Simulation summary

Q: What does HSE06 + SOC give for electrons in defect chalcopyrite HgGa2Se4 in I-4?
A: The peak τ-scaled power factor σS²/τ at 600 K under the constraint abs(S) ≥ 100 μV K⁻¹ is 4.4 ×10¹⁰ W/(m K² s) and the peak τ-scaled power factor σS²/τ at 900 K under the constraint abs(S) ≥ 100 μV K⁻¹ is 8.5 ×10¹⁰ W/(m K² s).

Task: estimate the HSE06 + SOC result for electrons in Sr$_2$NBr (strontium nitride bromide) in R-3m, rhombohedral.
Answer: peak thermoelectric power factor per relaxation time at room temperature 13 ×10¹⁰ W/(m K² s), peak thermoelectric power factor per relaxation time at 600 K 36 ×10¹⁰ W/(m K² s) and peak thermoelectric power factor per relaxation time at 900 K 64 ×10¹⁰ W/(m K² s)

Task: estimate the r2SCAN + SOC result for holes in Ba3YRhO6 in R-3c (remark: The holes are so heavy that they may hop rather than move in bands, which the calculation assumes).
Answer: peak thermoelectric power factor per relaxation time at room temperature 6.6 ×10¹⁰ W/(m K² s), peak thermoelectric power factor per relaxation time at 600 K 7.0 ×10¹⁰ W/(m K² s) and peak thermoelectric power factor per relaxation time at 900 K 7.5 ×10¹⁰ W/(m K² s)

Q: What does HSE06 + SOC give for holes in the valence band of SnBaF6 in R-3 (remark: The holes are so heavy that they may hop rather than move in bands, which the calculation assumes)?
A: The peak thermoelectric power factor per relaxation time at room temperature is 17 ×10¹⁰ W/(m K² s), the peak thermoelectric power factor per relaxation time at 600 K is 19 ×10¹⁰ W/(m K² s) and the peak thermoelectric power factor per relaxation time at 900 K is 19 ×10¹⁰ W/(m K² s).

Q: What does HSE06 + SOC give for holes in TaNb$_3$V$_4$O$_{20}$ in Pm, monoclinic?
A: The peak thermoelectric power factor per relaxation time at room temperature is 12 ×10¹⁰ W/(m K² s), the peak thermoelectric power factor per relaxation time at 600 K is 19 ×10¹⁰ W/(m K² s) and the peak thermoelectric power factor per relaxation time at 900 K is 24 ×10¹⁰ W/(m K² s).

Task: estimate the r2SCAN + SOC result for holes in BaLa2PtO5 in P4/mbm.
Answer: peak thermoelectric power factor per relaxation time at room temperature 9.6 ×10¹⁰ W/(m K² s), peak thermoelectric power factor per relaxation time at 600 K 15 ×10¹⁰ W/(m K² s) and peak thermoelectric power factor per relaxation time at 900 K 14 ×10¹⁰ W/(m K² s)

Q: What does r2SCAN + SOC give for holes in ordered Mg$_{0.2}$Hg$_{0.8}$Se in I-4m2, tetragonal (remark: The undoped crystal's own electrons and holes change the coefficient by 10 μV/K or more up to 10¹⁹ per cm³ at 300 K, up to 10²⁰ at 600 K and up to 10²⁰ at 900 K, and the second set's often at heavier doping and lower temperature too. Those values, of which some even have their sign reversed, hang on the gap, and on giving electrons and holes the same relaxation time. r2SCAN can close a real gap. HSE06 gives these bands a gap of 0.32 eV)?
A: The peak τ-scaled power factor σS²/τ at 600 K under the constraint abs(S) ≥ 100 μV K⁻¹ is 16 ×10¹⁰ W/(m K² s).

Q: What does HSE06 + SOC give for holes in Na$_2$O$_2$ (sodium peroxide) in P-62m, hexagonal?
A: The peak thermoelectric power factor per relaxation time at room temperature is 15 ×10¹⁰ W/(m K² s), the peak thermoelectric power factor per relaxation time at 600 K is 30 ×10¹⁰ W/(m K² s) and the peak thermoelectric power factor per relaxation time at 900 K is 38 ×10¹⁰ W/(m K² s).